First-principles data

DFT (PBEsol) gives randomly placed Ag atoms on Ni sites in Ni1 Si1 [Pnma] (concentration 12% on the nickel sublattice, 6.2 per 100 sites overall) a d_min(Ag–Ag) of 2.70 angstrom, a shortest Ag–Ni distance of 2.61 angstrom, a shortest Ag–Si distance of 2.36 angstrom, a d_min(Ni–Ni) of 2.52 angstrom, a shortest Ni–Si distance of 2.19 angstrom and a d_min(Si–Si) of 2.49 angstrom.